BiS₂(001) surface in #12, film thickness 22.0 Å | PET-OMat-S (machine-learned potential) | γ_surf: 0.10 J/m^2
rutile (TiO₂), (100) facet, film thickness 13.9 Å | r2SCAN (remark: doubtful: it includes the strain energy of another functional's geometry) | γ_surf: 0.95 J/m^2 [expt.: TiO2 (rutile, P42/mnm): mean surface energy = 2.2 J/m² (calorimetry)]
Y2Re2AlSb in Amm2, (010) surface, 6.3 Å film | PBEsol | γ_surf: 1.88 J/m^2
fcc Al(110) surface, film thickness 8.5 Å | EAM (force field) | γ_surf: 1.00 J/m^2 [expt.: Al (Fm-3m): mean surface energy = 0.98 J/m² (solid-vapor surface)]
HgZnS2 in P3m1, (11-20) surface, 5.9 Å film | PBE | γ_surf: 0.22 J/m^2
GeSiO4 in C2221, (110) surface, 5.0 Å film | LDA (remark: doubtful: it includes the strain energy of another functional's geometry) | γ_surf: 0.71 J/m^2
body-centered cubic V(110) surface, film thickness 12.7 Å | PET-MAD-S 1.6 (machine-learned potential) | γ_surf: 2.63 J/m^2 [expt.: V (bcc, Im-3m): mean surface energy = 2.5 J/m²]
AlCu(101̄1) surface in #166, film thickness 4.8 Å | r2SCAN (remark: doubtful: it includes the strain energy of another functional's geometry) | γ_surf: 1.11 J/m^2
fluorite CdF2 in Fm-3m, (110) surface, 7.5 Å film | LDA | γ_surf: 0.74 J/m^2
Na₆ZnSn₂(010) surface in #12, film thickness 10.9 Å | r2SCAN (remark: doubtful: it includes the strain energy of another functional's geometry) | γ_surf: 0.43 J/m^2
ordered Cd₀.₈Zn₀.₂Te(100) surface in #44, film thickness 4.6 Å | PBE | γ_surf: 0.17 J/m^2
delta-TiH₂(111) surface, film thickness 5.1 Å | MACE-MPA-0 (machine-learned potential) | γ_surf: 1.37 J/m^2
EuGe2-type SrGe₂(112̄0) surface, film thickness 12.5 Å | PET-OMat-S (machine-learned potential) | γ_surf: 0.64 J/m^2
KLuS₂(112̄0) surface in #166, film thickness 6.0 Å | PET-OMAD-S (machine-learned potential) | γ_surf: 0.74 J/m^2
CoNiAl₂(001) surface in #4, film thickness 13.7 Å | r2SCAN (remark: doubtful: it includes the strain energy of another functional's geometry) | γ_surf: 2.71 J/m^2
cinnabar HgTe(101̄0) surface, film thickness 5.5 Å | PBEsol+D3(BJ) (remark: doubtful: it includes the strain energy of another functional's geometry) | γ_surf: 0.75 J/m^2